DFT results

Q: What does r²SCAN give for Cr<sub>5</sub>Mn (Cmmm, #65)?
A: The elastic constant (C11) is 257 GPa, the elastic constant (C12) is 14.4 GPa, the elastic constant (C13) is 14.9 GPa, the elastic constant (C22) is 193 GPa, the elastic constant (C23) is -3.4 GPa and the elastic constant (C33) is 200 GPa.

Task: estimate the r²SCAN result for vaterite-type YBO<sub>3</sub> (C2/c, #15).
Answer: mean Bader charge (Y) 2.30 e, mean Bader charge (B) 2.43 e and mean Bader charge (O) -1.58 e

Q: What does r2SCAN+rVV10 give for FeThBr (P-3m1)?
A: The volume is 26 Å³ per atom.

Task: estimate the r²SCAN result for Ta<sub>2</sub>AuAl (I4/mmm, #139).
Answer: elastic constant (C11) 226 GPa, elastic constant (C12) 218 GPa, elastic constant (C13) 133 GPa, elastic constant (C33) 296 GPa, elastic constant (C44) 118 GPa and elastic constant (C66) 136 GPa